| Crystal | Space group | System | Method | Remark | Result |
|---|---|---|---|---|---|
| CrRu₂ | C2/m | +2.4% equibiaxial strain in (001), other strain components zero | r2SCAN | - | density of states N(E) averaged over approximately EF ± 0.2 eV 1.008 states/eV per atom; strain energy 30.56 meV per atom; ⟨σ∥⟩ (tension positive) 15.05 GPa |
| MgZr2Mo | P4/mmm | +2.25% uniaxial strain along [001] | r2SCAN | - | density of states N(E) averaged over approximately EF ± 0.2 eV 0.927 states/eV per atom; Fermi velocity averaged over the Fermi surface 3.139 10⁵ m/s; strain energy 1.490 meV per atom; uniaxial stress (tension positive) 1.000 GPa |
| Co₄Rh₃Ru | Cm | - | HSE06 | - | density of states N(E) averaged over approximately EF ± 0.2 eV 0.455 states/eV per atom; near-EF spin polarization -37.76 %; largest local magnetic moment (spin contribution) 2.290 μ_B |
| CuNpOSb | P4/nmm | - | r2SCAN | - | density of states N(E) averaged over approximately EF ± 0.2 eV 0.742 states/eV per atom; near-EF spin polarization 74.42 %; largest local magnetic moment (spin contribution) 3.469 μ_B |
| Cu₄PdSr | P6̄m2 | biaxial ε∥ = -1.5%, (0001) plane | N12 | doubtful: the k-mesh, or the interpolation on it, may be too coarse | density of states N(E) averaged over approximately EF ± 0.2 eV 0.283 states/eV per atom |
| Mo₆Ta | Fmmm | - | r2SCAN | - | density of states N(E) averaged over approximately EF ± 0.2 eV 0.478 states/eV per atom |
| Al₃Ta₄Ti | Fmmm | lattice parameters set to Zr₄TiAl₃ values | optPBE-vdW | - | density of states N(E) averaged over approximately EF ± 0.2 eV 1.017 states/eV per atom |
| HfZrZn2Ga4 | I4/mmm | +1% biaxial strain in the (110) plane, other dimensions held | BLYP | - | density of states N(E) averaged over approximately EF ± 0.2 eV 0.288 states/eV per atom |
| HfTiVSe6 | P3m1 | - | LDA | - | density of states N(E) averaged over approximately EF ± 0.2 eV 0.393 states/eV per atom; near-EF spin polarization 39.32 %; largest local magnetic moment (spin contribution) 1.089 μ_B |
| O₆Sr₂TaZr | Fm3̄m | - | HSE06 | - | density of states N(E) averaged over approximately EF ± 0.2 eV 0.176 states/eV per atom |
| Co₂P₂Zr | I4/mmm | - | PBEsol+SOC | - | density of states N(E) averaged over approximately EF ± 0.2 eV 0.487 states/eV per atom; largest local magnetic moment (spin contribution) 0.479 μ_B; maximum absolute local orbital moment 0.018 μ_B |
| delta-NW | - | - | HSE06 | - | density of states N(E) averaged over approximately EF ± 0.2 eV 0.426 states/eV per atom; Fermi velocity averaged over the Fermi surface 8.402 10⁵ m/s |
| AlCuW | I4mm | - | PBEsol | - | density of states N(E) averaged over approximately EF ± 0.2 eV 0.418 states/eV per atom; Fermi velocity averaged over the Fermi surface 5.097 10⁵ m/s |
| Ag7Cu | P4/mmm | -1% biaxial strain in the (110) plane | mBEEF | - | density of states N(E) averaged over approximately EF ± 0.2 eV 0.265 states/eV per atom |
| Se₃Ta₂ | P2₁/m | +1.5% equibiaxial strain in (100), other strain components zero | HISS | - | density of states N(E) averaged over approximately EF ± 0.2 eV 0.236 states/eV per atom; strain energy 6.462 meV per atom; ⟨σ∥⟩ (tension positive) 3.282 GPa |
| AgCo₆Cu | Pmm2 | external pressure of 7.5 GPa | r2SCAN | - | density of states N(E) averaged over approximately EF ± 0.2 eV 0.660 states/eV per atom; near-EF spin polarization -58.40 %; largest local magnetic moment (spin contribution) 2.011 μ_B |